Task: estimate the r²SCAN+rVV10 result for a rutile cell of 8 TiO2 formula units with 2 Ti replaced with Y and 1 O atom removed (lowest-energy configuration found, (110) film coherently strained to MoO2, space group P1) (remark: not checked against measurements; the rutile cell is partly reconstructed; functionals give different space groups; for one orientation of the dopants; the film keeps a shear from its dopants' order).
Answer: in-plane strain imposed via the basal lattice parameter (positive = tensile) 2.34 % and in-plane strain ε∥ applied via c (> 0 for tension) -11.35 %

Task: estimate the DFT-PBEsol result for a rutile cell of 8 TiO2 formula units with 1 Ti replaced with Mg and 1 O atom removed (lowest-energy configuration found, (101) film coherently strained to MoO2, space group P1) (remark: not checked against measurements; for one orientation of the dopants; the film keeps a shear from its dopants' order).
Answer: in-plane strain imposed via the basal lattice parameter (positive = tensile) 5.12 % and in-plane strain ε∥ applied via c (> 0 for tension) -6.73 %